DFT results

* A-type La₂O₃, pair made of F at the O position and Zr at the La position, charge +2, on the O site with 6 La at 2.73 Å, atom: O with 1 Zr at 2.17 Å, 4 La at 2.70 to 2.88 Å and 2 O at 2.76 to 2.80 Å, 2.2 Å from the defect: HSE06 ΔSCF on r2SCAN geometries (remark: such values missed their lab check) core-level O 1s binding-energy shift (relative to the same site in the perfect crystal) 0.55 eV, core-level O 1s binding-energy shift (relative to the mean over O's sites in the perfect crystal) 0.28 eV
* crystalline Ge(001) with a nitrided GeO₂ overlayer, Ge atom (bonded to 3 Ge at 2.53 to 2.64 Å; 0.0 Å from the defect's centre; 0.5 Å into the Ge from the interface) at a Ge dangling bond (backed by three Ge) (charge -1; 0.5 Å into the Ge from the interface) in a stack: r2SCAN ΔSCF on HSE06 geometries (remark: atoms' shifts narrowly missed their lab check; one small model of the interface) core-level Ge 2p binding-energy shift (relative to the mean line inside the Ge without the defect) -0.95 eV